* HF2⁻-mediated Si–O bond scission in the SiO2 model cluster Si(OH)2F-OSiH3 in water, 4 further explicit waters, etchant at 1 mol/L, associative path: LC-ωPBE-D3(BJ)/SMD//B3LYP-D4 (remark: this method missed its lab check; in ωB97M-V/SMD it lies below a neighboring minimum, so is no barrier from that side) relative Gibbs energy of TS2 (hydrogen transfer, 25 °C, separated reactants as zero) 32.5 kJ/mol
* the aqueous oxidation of the Ge-Si bond of GeH(OH)2-SiH3 (a cluster model of SiGe) by H2O2, 3 further explicit waters, etchant at 1 mol/L, multistep oxidation: ωB97M-V/C-PCM//B3LYP-D4 (remark: this method missed its lab check; in ωB97M-V/SMD it lies below a neighboring minimum, so is no barrier from that side) ΔG_TS2 relative to the free reactants (Ge-Si breaking, T = 25 °C) 70.6 kJ/mol
* aqueous-phase Hf–O bond breaking by H3PO4 in the Hf(OH)3-OY(OH)2(H2O) cluster modelling doped or mixed-composition HfO2, 3 further explicit waters, etchant at 1 mol/L, a path on which the metal first binds the new group: ωB97M-V/SMD//B3LYP-D4 (remark: this method missed its lab check; in ωB97M-V/SMD it lies below a neighboring minimum, so is no barrier from that side; includes the metal's uptake of water; the metal may hold too few waters; forms with a further bridge, which can be much lower, were left out) relative Gibbs energy of TS2 (hydrogen transfer, 25 °C, separated reactants as zero) -167.8 kJ/mol
* Hf–O bond cleavage of the Hf(OH)3–OY(OH)2(H2O) cluster (a doped/mixed HfO2 model) by HF plus H3O⁺ in water, 3 further explicit waters, etchant at 1 mol/L, its parts already together, a path on which the metal first binds the new group: ωB97M-V/SMD//B3LYP-D4 (remark: this method missed its lab check; in ωB97M-V/SMD it lies below a neighboring minimum, so is no barrier from that side; includes the metal's uptake of water; the metal may hold too few waters; forms with a further bridge, which can be much lower, were left out) relative Gibbs energy of TS2 (hydrogen transfer, 25 °C, separated reactants as zero) -201.9 kJ/mol, Gibbs free energy of TS3 (Hf-O bond cleavage) relative to the separated reactants at 25 °C -203.0 kJ/mol
* SiF3–OSi(OH)3 + H3O⁺(aq) (Si–O acid hydrolysis, SiO2 cluster model), 4 further explicit waters, etchant at 1 mol/L, associative path: ωB97M-V/SMD//B3LYP-D4 (remark: this method missed its lab check; in ωB97M-V/SMD it lies below a neighboring minimum, so is no barrier from that side; probably too high, as the hydronium must stay beside the bond) relative Gibbs energy of TS2 (hydrogen transfer, 25 °C, separated reactants as zero) 35.8 kJ/mol
* F⁻-assisted Ge–Si bond oxidation by H2O2 in water for the GeH(OH)2-SiH3 cluster model of SiGe, 3 further explicit waters, etchant at 1 mol/L, its parts already together, multistep oxidation: ωB97M-V/SMD//B3LYP-D4 (remark: this method missed its lab check; no saddle was found, so a constrained structure stands in for it) ΔG_TS2 relative to the free reactants (Ge-Si breaking, T = 25 °C) 24.0 kJ/mol, G_rel of TS3 (Si–O formation + H transfer, 25 °C, zero at isolated reactants) 19.1 kJ/mol, free energy of the fourth transition state (Si–F bond breaking with hydrogen transfer) with respect to the isolated reactants at 25 °C 35.6 kJ/mol
* attack by two HF(aq) on the SiN_x model cluster SiH(OH)2-NHSiH3 with rupture of the Si–N bond, 3 further explicit waters, etchant at 1 mol/L, its parts already together, associative path: LC-ωPBE-D3(BJ)/SMD//B3LYP-D4 (remark: this method missed its lab check; in ωB97M-V/SMD it lies below a neighboring minimum, so is no barrier from that side) ΔG_TS2 relative to the free reactants (Si-N breaking, T = 25 °C) -8.1 kJ/mol
* aqueous Al(OH)F(H2O)-OAl(OH)2(H2O) + HCl reaction (Al–O cleavage, Al2O3 cluster model), 3 further explicit waters, etchant at 1 mol/L, its parts already together, a path on which the metal first binds the new group: LC-ωPBE-D3(BJ)/SMD//B3LYP-D4 (remark: this method missed its lab check; includes the metal's uptake of water; the metal may hold too few waters; forms with a further bridge, which can be much lower, were left out) ΔG_TS2 relative to the free reactants (Al-O breaking, T = 25 °C) -2.6 kJ/mol
* the aqueous cleavage of the Y-O bond of Y(OH)2(H2O)-OY(OH)2(H2O) (a cluster model of Y2O3) by F⁻, 3 further explicit waters, etchant at 1 mol/L, a path on which the metal first binds the new group: r2SCAN-D4/SMD//B3LYP-D4 (remark: this method missed its lab check; in ωB97M-V/SMD it lies below a neighboring minimum, so is no barrier from that side; includes the metal's uptake of water; the metal may hold too few waters; forms with a further bridge, which can be much lower, were left out) ΔG_TS2 (Y-O breaking + H transfer, T = 25 °C, relative to the free reactants) -55.7 kJ/mol
* aqueous Ge(OH)3-OSiH3 + H3PO4 reaction (Ge–O cleavage, SiGe oxide cluster model), 2 further explicit waters, etchant at 1 mol/L, associative path: PBE0-D3(BJ)/SMD//B3LYP-D4 (remark: this method missed its lab check; in ωB97M-V/SMD it lies below a neighboring minimum, so is no barrier from that side) relative Gibbs energy of TS2 (hydrogen transfer, 25 °C, separated reactants as zero) 32.2 kJ/mol
* Si-Si bond-cleavage reaction of SiH(NH2)2-SiH3 with HF in aqueous medium (Si-rich silicon nitride cluster model), 3 further explicit waters, etchant at 1 mol/L, associative path: ωB97M-V/SMD//B3LYP-D4 (remark: this method missed its lab check; in ωB97M-V/SMD it lies below a neighboring minimum, so is no barrier from that side) Gibbs energy ΔG at 25 °C of transition state 2 (2 hydrogen transfers) referenced to infinitely separated reactants 8.7 kJ/mol
* neutral Ge–Si bond hydrolysis in Ge(SiH3)(OH)2–SiH3 (SiGe cluster model) in water, 2 further explicit waters, in pure water, direct path with no adduct: ωB97M-V/C-PCM//B3LYP-D4 (remark: this method missed its lab check; in ωB97M-V/SMD it lies below a neighboring minimum, so is no barrier from that side) Gibbs energy ΔG at 25 °C of transition state 2 (2 hydrogen transfers) referenced to infinitely separated reactants 157.9 kJ/mol
* aqueous TaO(OH)2-OTaO(OH)2 + H3PO4 reaction (Ta–O cleavage, Ta2O5 cluster model), 6 further explicit waters, etchant at 1 mol/L, a path on which the metal first binds the new group: ωB97M-V/SMD//B3LYP-D4 (remark: this method missed its lab check; in ωB97M-V/SMD it lies below a neighboring minimum, so is no barrier from that side; includes the metal's uptake of water; the metal may hold too few waters; forms with a further bridge, which can be much lower, were left out) relative Gibbs energy of TS2 (hydrogen transfer, 25 °C, separated reactants as zero) -117.1 kJ/mol, TS3 free energy referenced to the free reactants (H transfer, 25 °C) -92.4 kJ/mol
* NH3-aided aqueous reaction of water with the SiCN model cluster Si(CH3)3-NHSiH3 that breaks the Si–N bond, 3 further explicit waters, etchant at 1 mol/L, associative path: LC-ωPBE-D3(BJ)/SMD//B3LYP-D4 (remark: this method missed its lab check; in ωB97M-V/SMD it lies below a neighboring minimum, so is no barrier from that side) ΔG_TS2 (Si-N breaking + H transfer, T = 25 °C, relative to the free reactants) 104.1 kJ/mol
* rupture of the Si–N linkage upon NH2O⁻ attack on SiF3–NHSiH3 (a molecular model of silicon nitride) in aqueous media, 3 further explicit waters, etchant at 1 mol/L, associative path: DLPNO-CCSD(T)/CBS//B3LYP-D4 plus ωB97M-V/SMD solvation (remark: this method missed its lab check) ΔG of TS2 vs. separated reactants (Si–O formation, 25 °C) -13.2 kJ/mol
* water-induced Si–F bond scission in the Si(SiH3)3–F cluster model of post-halogen-etch Si in aqueous media, 6 further explicit waters, in pure water, associative path: PBE0-D3(BJ)/SMD//B3LYP-D4 (remark: this method missed its lab check; no saddle was found, so a constrained structure stands in for it) ΔG_TS2 relative to the free reactants (Si-F breaking, T = 25 °C) 54.0 kJ/mol
* cleavage of the Si-N bond of Si(NHSiH3)2(OH)-NHSiH3, a silicon nitride model cluster, by H₂O with acetic acid assistance in water, 3 further explicit waters, etchant at 1 mol/L, associative path: ωB97M-V/SMD//B3LYP-D4 (remark: this method missed its lab check; in ωB97M-V/SMD it lies below a neighboring minimum, so is no barrier from that side) ΔG_TS2 relative to the free reactants (Si-N breaking, T = 25 °C) 24.5 kJ/mol
* the aqueous cleavage of the Si-N bond of SiF3-NHSi(OH)3 (a cluster model of silicon nitride) by water, 3 further explicit waters, in pure water, associative path: LC-ωPBE-D3(BJ)/SMD//B3LYP-D4 (remark: this method missed its lab check; in ωB97M-V/SMD it lies below a neighboring minimum, so is no barrier from that side) relative Gibbs energy of TS2 (hydrogen transfer, 25 °C, separated reactants as zero) -0.5 kJ/mol
* the aqueous cleavage of the Si-P bond of Si(OH)3-PH2 (a cluster model of phosphorus-doped silicon) by OH⁻, 3 further explicit waters, etchant at 1 mol/L, associative path: r2SCAN-D4/SMD//B3LYP-D4 (remark: this method missed its lab check; in ωB97M-V/SMD it lies below a neighboring minimum, so is no barrier from that side) ΔG_TS2 relative to the free reactants (Si-P breaking, T = 25 °C) 9.0 kJ/mol
* aqueous cleavage of the Si-O bond of Si(CH=CH2)(CH3)2-OSiH3 (a cluster model of a silylated oxide or low-k film) by HF, 3 further explicit waters, etchant at 1 mol/L, associative path: ωB97M-V/SMD//B3LYP-D4 (remark: this method missed its lab check; in ωB97M-V/SMD it lies below a neighboring minimum, so is no barrier from that side) Gibbs free energy of TS2 (Si–O bond cleavage with 2 H transfers) relative to the separated reactants at 25 °C 93.5 kJ/mol
* the aqueous cleavage of the Ti-N bond of Ti(OH)3-NHTi(OH)3 (a cluster model of the oxidised surface of a nitride of Ti) by H3PO4, 3 further explicit waters, etchant at 1 mol/L, a path on which the metal first binds the new group: PBE0-D3(BJ)/SMD//B3LYP-D4 (remark: this method missed its lab check; no saddle was found, so a constrained structure stands in for it; includes the metal's uptake of water; the metal may hold too few waters; forms with a further bridge, which can be much lower, were left out) ΔG_TS2 (Ti-N breaking + H transfer, T = 25 °C, relative to the free reactants) -21.9 kJ/mol
* B-O bond cleavage of BF2-OSi(OH)3 (borosilicate glass cluster) by two HF in aqueous solution, 3 further explicit waters, etchant at 1 mol/L, its parts already together, associative path: PBE0-D3(BJ)/SMD//B3LYP-D4 (remark: this method missed its lab check; in ωB97M-V/SMD it lies below a neighboring minimum, so is no barrier from that side) Gibbs energy ΔG at 25 °C of transition state 2 (2 hydrogen transfers) referenced to infinitely separated reactants -24.5 kJ/mol
* wet-etch step in which HF and H3O⁺ in water jointly break the Si-Ge bond of the SiGe cluster model SiH2(GeH3)-GeH3, 3 further explicit waters, etchant at 1 mol/L, its parts already together, associative path: PBE0-D3(BJ)/SMD//B3LYP-D4 (remark: this method missed its lab check; no saddle was found, so a constrained structure stands in for it; in ωB97M-V/SMD it lies below a neighboring minimum, so is no barrier from that side) ΔG_TS2 relative to the free reactants (Si-Ge breaking, T = 25 °C) 140.5 kJ/mol
* Si–Si bond rupture in aqueous medium with OH⁻ as the etching species (silicon represented by the cluster SiH(SiH3)2–SiH3), 3 further explicit waters, etchant at 1 mol/L, associative path: LC-ωPBE-D3(BJ)/SMD//B3LYP-D4 (remark: this method missed its lab check) Gibbs free energy of TS2 (Si–Si bond cleavage) relative to the separated reactants at 25 °C 75.2 kJ/mol
* cleavage of the Si-N bond in Si(NHSiH3)2(NH2)-NHSiH3 (Si3N4 cluster model) by aqueous F⁻ in the presence of NH4⁺, 3 further explicit waters, etchant at 1 mol/L, its parts already together, associative path: ωB97M-V/C-PCM//B3LYP-D4 (remark: this method missed its lab check; in ωB97M-V/SMD it lies below a neighboring minimum, so is no barrier from that side) relative Gibbs energy of TS2 (hydrogen transfer, 25 °C, separated reactants as zero) 36.9 kJ/mol